formula, theory, "d_min(C–Ir), adsorbate C to surface Ir [Å]", "d_min(O–Ir), adsorbate O to surface Ir [Å]", longest intra-adsorbate C-C bond length [Å], length of the C–O bond in the adsorbed state [Å], length of the C–F bond in the adsorbed state [Å]
CC(CF3)O adsorbed on Ir(111), rev-vdW-DF2, 1.98, 2.10, 1.53, 1.34, 1.35